{"formula": "ZrSSe", "sg": "P63mc", "xc": "PBE+D3(BJ)", "lattice constant a [Å]": 3.599, "lattice constant c [Å]": 12.19, "density [g/cm³]": 4.911, "mean distance to the nearest neighbour [Å]": 2.610, "mean spacing of the layers [Å]": 6.096}
{"formula": "TiMoN2", "sg": "P-3m1", "xc": "PBE", "remark": "doubtful", "density of states within about 0.2 eV of the Fermi level [states/eV per atom]": 0.296}
{"formula": "CoNiB2", "sg": "Amm2", "xc": "PET-OMat-S (machine-learned potential)", "bulk modulus [GPa]": 276}
{"formula": "(110)-oriented SrCu2N2 surface", "sg": "P2/m", "case": "slab thickness = 7.5 Å", "xc": "r²SCAN", "surface energy [J/m2]": 0.34}
{"formula": "K2NiF4-type Ba2ZrO4", "case": "hafnium-for-zirconium substitution (Hf_{Zr}), 1 in every 5 substituted", "xc": "PBEsol", "lattice constant a [Å]": 4.173, "lattice constant c [Å]": 13.44, "mean distance from the doped site to its 6 nearest neighbours [Å]": 2.079, "change in volume per atom [%]": -0.339}
{"formula": "B5AlSb6", "sg": "P3m1", "case": "silicon-for-boron substitution (Si_{B}) (site 3 of 5), 1 in every 20 substituted", "xc": "PBEsol", "remark": "doubtful", "density of states within about 0.4 eV of the Fermi level [states/eV per atom]": 0.146}
{"formula": "InGaSe2", "case": "neutral selenium vacancy (V_{Se}) (next to 1 Ga and 2 In) in a sheet, 48-atom supercell, elemental reference states", "xc": "r2SCAN+D3(BJ)-ATM", "remark": "doubtful: it includes the strain energy of another functional's geometry", "formation energy [eV]": 1.99}
{"formula": "Co", "case": "(0001) film, thickness ≈ 8 Å", "xc": "PBE", "magnetic moment [μB/atom]": 1.67}